First-principles data

We ran HSE06 on Cs₃F₃O₃W (space group R3) and found that its mean atomic volume is 22.1 Å³/atom. When CdGaNaTe₃ (space group Cm) is calculated with PBEsol, the hole effective mass (harmonic mean over directions) is 0.861 m0. We ran HSE03 on CrF₆Rb (space group R3̄) (remark: doubtful) and found that its calculated bandgap energy is 2.62 eV. When Sc3AlO (space group Pm-3m) is calculated with LDA, the near-Fermi-level density of states (DOS, window half-width ≈ 0.4 eV) is 0.659 states/eV per atom. When AgAlGa₂Y (space group I4̄m2) is calculated with PBEsol, the mean atomic volume is 18.5 Å³/atom. We ran PBEsol on GaScIn2N4 (space group Cm) (-1% biaxial strain in the (100) plane) (remark: without LO-TO splitting) and found that its highest-frequency Γ mode without LO–TO splitting is 609 cm-1. When Sr2PtO4 (space group Cmmm) is calculated with PBEsol, the electron effective mass is 1.57 m0. We ran HSE06 on Ir₄Nb (space group I4/m) and found that its bulk modulus B_0 is 348 GPa.